Calculated properties

DFT-LDA gives a sheet of SbVTe4 an E_f of -0.06 eV/atom.
GGA-PBEsol predicts that Cs4F2ICl (P4/mnc) has an E_f of -2.18 eV/atom.
PET-MAD-S 1.6 (machine-learned potential) gives MoReS4 (P-3m1) (remark: doubtful: it includes the strain energy of another functional's geometry) an E_f of -0.68 eV/atom.
PBE+D3(BJ) predicts that ZrHf3S7Se (Cm) has an E_f of -1.64 eV/atom.
PET-OMat-S (machine-learned potential) gives Ru3LiSi2 (P6/mmm) an E_f of -0.10 eV/atom.
rVV10 gives SbB5N6 (P-6m2) an E_f of 0.70 eV/atom.
GGA-PBEsol gives SiGeAs2O (P2_1) an E_f of -0.52 eV/atom.
r²SCAN gives Hf2CaSrO6 (P4/mmm) an E_f of -3.55 eV/atom.